LAK on r2SCAN geometries gives an O atom (bonded to 2 In, 1 Ga and 1 Zn at 1.91 to 2.60 Å) in amorphous InGaZnO4 of low density (4.75 g/cm³) (defect-free, quenched sample 7) (remark: such values missed their lab check; a learned potential made the glass) a quadrupole coupling C_Q of ¹⁷O of 4.82 MHz.